DFT results

| formula | space group | case | theory | remark | conduction-band effective mass [mₑ] |
|---|---|---|---|---|---|
| In2SiS2Se | P-1, triclinic | two-dimensional crystal, 1-layer slab | rVV10 | - | 0.79 |
| In2F3 | C2/m, monoclinic | - | PBEsol | - | 0.77 |
| Cu2Bi2O2SSe | P4mm, tetragonal | - | HISS | - | 0.32 |
| InMnF3 | Ama2, orthorhombic | - | r2SCAN | not the ground state | 0.58 |
| Hf3S3Se2Te | R3 | - | rVV10 | - | 0.56 |
| Cu2Al2Se2TeS | P1, triclinic | - | HSE12 | - | 0.22 |
| Cd2Si2PAs3 | C2, monoclinic | - | rSCAN | - | 0.11 |
| Rb2HOCl | P21/m, monoclinic | - | PBEsol | - | 0.42 |
| InGaSSe2 | R3m, rhombohedral | - | rev-vdW-DF2 | - | 0.10 |
| ordered GaSe0.75S0.25 | C2/m, monoclinic | two-dimensional crystal, 3-layer stack | r2SCAN+D3(BJ) | - | 0.26 |
| Pt3NiO8 | R-3m, rhombohedral | - | HSE06 | - | 2.05 |
| strontium monouranate | R-3m, rhombohedral | - | PBEsol | doubtful | 4.43 |